Formula  Case  Functional  Remark  Kinetic energy of the reflected Ar [eV]  Share of its energy that the reflected Ar keeps [%]  Exit angle of the reflected Ar (from the normal) [degrees]  Scattering angle of the reflected Ar (from its incident direction) [degrees]
bare TiN(100) slab  one impact of a neutral 50 eV Ar atom, normal incidence, impact parameter 1.08 Å to a topmost N and 1.12 Å to Ti at 0.2 Å below the top, T = 0 K  r²SCAN molecular dynamics  not checked against measurements; one trajectory, not a mean  7.13  14.3  16  164